Calculated properties

Compound; Case; Functional; Remark; Result
OH-terminated amorphous TiO₂ (4.1 OH nm⁻²); "reaction O-H* + TiCl4 → O-TiCl3* + HCl at a full inhibitor layer of butanethiol (bound by BuSH + OH* → C4H9S* + H2O; 2.7 per nm²), slab cell with a surface area of 1.46 nm²"; r2SCAN+rVV10; "an unconfirmed saddle; one patch of a glass that a learned potential made"; "Bader charge of the reacting H atom at the transition state 0.46 e; Bader charge of the reacting Ti atom at the transition state 2.08 e; Bader charge of the reacting Cl atom at the transition state -0.49 e"
amorphous Si3N4 with 4.3 NH2 and 4.3 NH per nm²; "reaction N-H* + HfCl4 → N-HfCl3* + HCl at a full inhibitor layer of methanesulfonic acid (bound by MeSO3H + NH2* → CH3SO3* + NH3; 3.4 per nm²), 1.16 nm² cell"; r2SCAN+rVV10; "one patch of a glass that a learned potential made; the slab has a lower form"; "Bader charge of the reacting H atom at the transition state 0.41 e; Bader charge of the reacting Hf atom at the transition state 2.57 e; Bader charge of the reacting Cl atom at the transition state -0.55 e"